BaMg2RhZn (space group P4/mmm) was studied in DFT (r2SCAN), where its PDOS(E$_F$) of barium 5d orbitals per eV per atom of Ba equals 1.19, its PDOS(E$_F$) of rhodium 4d orbitals per eV per atom of Rh equals 0.19 and its PDOS(E$_F$) of zinc 3d orbitals per eV per atom of Zn equals 0.008.
orthorhombic LaYMg (space group Cmcm) was studied in DFT (r2SCAN), where its PDOS(E$_F$) of lanthanum 5d orbitals per eV per atom of La equals 1.00, its PDOS(E$_F$) of lanthanum 4f orbitals per eV per atom of La equals 0.12 and its PDOS(E$_F$) of yttrium 4d orbitals per eV per atom of Y equals 1.12.
Within DFT (r2SCAN), tetragonal Hf$_4$TiPd (space group P4/mmm) is found to have a PDOS(E$_F$) of hafnium 5d orbitals per eV per atom of Hf of 0.89, a PDOS(E$_F$) of titanium 3d orbitals per eV per atom of Ti of 1.35 and a PDOS(E$_F$) of palladium 4d orbitals per eV per atom of Pd of 0.36.
Within DFT (r2SCAN), orthorhombic CaLa$_2$Sn$_5$ (space group Cmcm) is found to have a PDOS(E$_F$) of calcium 3d orbitals per eV per atom of Ca of 0.24, a PDOS(E$_F$) of lanthanum 5d orbitals per eV per atom of La of 0.56, a PDOS(E$_F$) of lanthanum 4f orbitals per eV per atom of La of 0.14, a PDOS(E$_F$) of tin 5s orbitals per eV per atom of Sn of 0.051 and a PDOS(E$_F$) of tin 5p orbitals per eV per atom of Sn of 0.32.
cubic ScZrCoIr (space group F$\bar{4}$3m) was studied in DFT (r2SCAN), where its PDOS(E$_F$) of scandium 3d orbitals per eV per atom of Sc equals 0.23, its PDOS(E$_F$) of zirconium 4d orbitals per eV per atom of Zr equals 0.42, its PDOS(E$_F$) of cobalt 3d orbitals per eV per atom of Co equals 0.12 and its PDOS(E$_F$) of iridium 5d orbitals per eV per atom of Ir equals 0.17.
rhombohedral YAu$_2$Al (space group R$\bar{3}$m) was studied in DFT (r2SCAN), where its PDOS(E$_F$) of yttrium 4d orbitals per eV per atom of Y equals 0.71, its PDOS(E$_F$) of gold 5d orbitals per eV per atom of Au equals 0.070 and its PDOS(E$_F$) of aluminum 3p orbitals per eV per atom of Al equals 0.45.
VTeS2 (space group P2/m) was studied in r2SCAN+rVV10, where its PDOS(E$_F$) of vanadium 3d orbitals per eV per atom of V equals 0.74, its PDOS(E$_F$) of tellurium 5s orbitals per eV per atom of Te equals 0.023, its PDOS(E$_F$) of tellurium 5p orbitals per eV per atom of Te equals 0.48 and its PDOS(E$_F$) of sulfur 3p orbitals per eV per atom of S equals 0.11.
Within DFT (r2SCAN), tetragonal Hf$_2$Al (space group I4/mcm) is found to have a PDOS(E$_F$) of hafnium 5d orbitals per eV per atom of Hf of 0.95 and a PDOS(E$_F$) of aluminum 3p orbitals per eV per atom of Al of 0.49.